First-principles data

Calculations on an O vacancy (charge +1; the missing O was bonded to 3 In; nearest metals In at 2.1 Å, In at 2.3 Å, In at 2.4 Å, Ga at 3.6 Å and Zn at 3.7 Å) in low-density non-crystalline InGaZnO₄ (mass density 5.53 g/cm³) with LAK on r2SCAN geometries (remark: not checked against measurements; a learned potential made the glass; this form is never the stable one in HSE06) yield an overall ESR hyperfine broadening from In, Ga and H nuclei (standard deviation σ) of 522.9 mT, an rms width of the whole ESR spectrum from In, Ga and H hyperfine coupling with the dominant nucleus omitted of 24.6 mT and a spin-density participation ratio normalised to a cell of about 170 atoms of 0.039.